First-principles data

compound & space group & case & theory & result & measured \\
\hline
Ca2ZnIrO6 & P21/c, monoclinic & - & DFT-r2SCAN & ρ_calc 6.24 g/cm3; decomposition energy (negative if stable) -13 meV per atom; E_coh 5.00 eV atom⁻¹ & - \\
SrLuMgZr2N5 & R3m & - & DFT-r2SCAN & ρ_calc 6.85 g/cm3; decomposition energy (negative if stable) 36 meV per atom; E_coh 5.96 eV atom⁻¹ & - \\
Zn3Bi & Cmcm, orthorhombic & - & r2SCAN+rVV10 & ρ_calc 8.23 g/cm3; decomposition energy (negative if stable) 213 meV per atom; E_coh 1.69 eV atom⁻¹; density of states at the Fermi level 0.34 per eV per atom & - \\
La2Co3Ru & C2/m & - & DFT-r2SCAN & ρ_calc 8.72 g/cm3; decomposition energy (negative if stable) 151 meV per atom; E_coh 4.73 eV atom⁻¹; density of states at the Fermi level 0.74 per eV per atom & - \\
Mo2Co3Si Laves phase & - & - & DFT-r2SCAN & ρ_calc 9.22 g/cm3; decomposition energy (negative if stable) 34 meV per atom; E_coh 5.20 eV atom⁻¹; density of states at the Fermi level 1.00 per eV per atom & - \\
Er2Mo4Mn3B6 & R-3m, rhombohedral & - & DFT-r2SCAN & ρ_calc 8.27 g/cm3; decomposition energy (negative if stable) 36 meV per atom; density of states at the Fermi level 0.39 per eV per atom & - \\
Lu4O5 & C2, monoclinic & - & DFT-r2SCAN & ρ_calc 9.32 g/cm3; decomposition energy (negative if stable) 61 meV per atom; E_coh 7.02 eV atom⁻¹ & - \\
YSi5 & R-3m, rhombohedral & - & DFT-r2SCAN & ρ_calc 3.12 g/cm3; decomposition energy (negative if stable) 44 meV per atom; E_coh 4.85 eV atom⁻¹; density of states at the Fermi level 0.17 per eV per atom & - \\
Fe7O8 & P-1, triclinic & - & r2SCAN+U & ρ_calc 5.44 g/cm3; decomposition energy (negative if stable) 69 meV per atom & - \\
Mg3Bi & I4/mmm & no spin & r2SCAN+rVV10 & ρ_calc 4.90 g/cm3; E_coh 2.09 eV atom⁻¹; density of states at the Fermi level 0.357 per eV per atom & - \\
ZnFeAl2Te6 & P1, triclinic & - & r2SCAN+rVV10 & ρ_calc 5.49 g/cm3; decomposition energy (negative if stable) 57 meV per atom; E_coh 3.27 eV atom⁻¹; density of states at the Fermi level 0.03 per eV per atom & - \\
beta-RhBi2 & - & - & r2SCAN+rVV10 & ρ_calc 11.34 g/cm3; decomposition energy (negative if stable) 20 meV per atom; E_coh 3.85 eV atom⁻¹; density of states at the Fermi level 0.18 per eV per atom & RhBi2 (β): density = 11.6 g/cm³ (pycnometric) \\
MgWMo2Se6 & P-1, triclinic & - & r2SCAN+rVV10 & ρ_calc 7.13 g/cm3; decomposition energy (negative if stable) 87 meV per atom; E_coh 4.59 eV atom⁻¹ & - \\
Ti3RuGa2Ge3 & Pmmm & - & DFT-r2SCAN & ρ_calc 6.87 g/cm3; decomposition energy (negative if stable) 260 meV per atom; E_coh 4.52 eV atom⁻¹; density of states at the Fermi level 0.57 per eV per atom & - \\
Co4IrGa8 & P4/mmm, tetragonal & - & DFT-r2SCAN & ρ_calc 8.89 g/cm3; decomposition energy (negative if stable) 42 meV per atom; E_coh 3.98 eV atom⁻¹; density of states at the Fermi level 0.40 per eV per atom & - \\
BaV6O16 & P-1 & - & r2SCAN+U & ρ_calc 3.26 g/cm3; decomposition energy (negative if stable) 31 meV per atom & - \\
VPd3S & Cc, monoclinic & - & DFT-r2SCAN & ρ_calc 8.98 g/cm3; decomposition energy (negative if stable) 240 meV per atom; E_coh 4.28 eV atom⁻¹; density of states at the Fermi level 0.45 per eV per atom & - \\
Ti5NiN & P4/mmm, tetragonal & - & DFT-r2SCAN & ρ_calc 4.99 g/cm3; decomposition energy (negative if stable) 193 meV per atom; E_coh 5.26 eV atom⁻¹; density of states at the Fermi level 0.64 per eV per atom & - \\
Ba2GaO3 & P21, monoclinic & - & DFT-r2SCAN & ρ_calc 5.45 g/cm3; E_coh 5.07 eV atom⁻¹ & - \\
InGa3Sb4 & Pmn21 & - & r2SCAN+rVV10 & ρ_calc 5.64 g/cm3; decomposition energy (negative if stable) 17 meV per atom; E_coh 3.05 eV atom⁻¹ & - \\
Ba3FeTiN4 & P-42m, tetragonal & - & DFT-r2SCAN & ρ_calc 4.67 g/cm3; decomposition energy (negative if stable) 287 meV per atom; E_coh 4.62 eV atom⁻¹; density of states at the Fermi level 0.14 per eV per atom & - \\
Nb33B6N14 & P321 & - & DFT-r2SCAN & ρ_calc 8.02 g/cm3; decomposition energy (negative if stable) 45 meV per atom; E_coh 6.94 eV atom⁻¹; density of states at the Fermi level 0.37 per eV per atom & - \\
Al2WN4 & P21/c & - & DFT-r2SCAN & ρ_calc 5.32 g/cm3; decomposition energy (negative if stable) 125 meV per atom; E_coh 5.91 eV atom⁻¹ & - \\
Y12Fe5Pb & Immm, orthorhombic & - & DFT (LDA) & ρ_calc 6.30 g/cm3; decomposition energy (negative if stable) 2 meV per atom; density of states at the Fermi level 1.13 per eV per atom & - \\
Ga4O3 & Pnnm, orthorhombic & - & DFT-r2SCAN & ρ_calc 5.34 g/cm3; decomposition energy (negative if stable) 261 meV per atom; E_coh 4.09 eV atom⁻¹; density of states at the Fermi level 0.04 per eV per atom & - \\
AlSi6 & R-3m, rhombohedral & - & DFT-r2SCAN & ρ_calc 2.16 g/cm3; decomposition energy (negative if stable) 203 meV per atom; E_coh 4.31 eV atom⁻¹; density of states at the Fermi level 0.20 per eV per atom & - \\
Ca3Sc & P4/nmm, tetragonal & - & DFT-r2SCAN & ρ_calc 1.80 g/cm3; decomposition energy (negative if stable) 44 meV per atom; E_coh 2.53 eV atom⁻¹; density of states at the Fermi level 1.33 per eV per atom & - \\
AlGe3N5 & P63/m, hexagonal & - & DFT-r2SCAN & ρ_calc 4.93 g/cm3; decomposition energy (negative if stable) 76 meV per atom; E_coh 4.77 eV atom⁻¹ & - \\
Ni2WO6 & P312, trigonal & - & r2SCAN+U & ρ_calc 7.20 g/cm3; decomposition energy (negative if stable) 155 meV per atom & - \\
Sr5O4 & P4/nmm, tetragonal & - & DFT-r2SCAN & ρ_calc 4.50 g/cm3; decomposition energy (negative if stable) 28 meV per atom; E_coh 4.88 eV atom⁻¹; density of states at the Fermi level 0.04 per eV per atom & - \\
Ni2OH2 & P1, triclinic & - & r2SCAN+rVV10 & ρ_calc 4.57 g/cm3; decomposition energy (negative if stable) 55 meV per atom; E_coh 4.05 eV atom⁻¹; density of states at the Fermi level 0.46 per eV per atom & - \\
Ac2Zn3P4 & P21/m & no spin & r2SCAN+rVV10 & ρ_calc 6.36 g/cm3; E_coh 3.97 eV atom⁻¹ & - \\